1. Pt (Fm3̄m), (111)[11̄0] shear loading, all other σ_ij = 0: r²SCAN (remark: a lower, probably false magnetic state was set aside) length of the most stretched Pt–Pt bond at 5.2% shear strain 2.877 Å, length of the most stretched Pt–Pt bond at 7% shear strain 2.914 Å
2. Pt₂Si (I4/mmm), tensile axis ∥ [110], all other σ_ij = 0: r²SCAN (remark: past the peak, where the crystal may have given way) spacing of the Pt-Pt neighbours stretched most by the load at 2.5% strain in tension 2.858 Å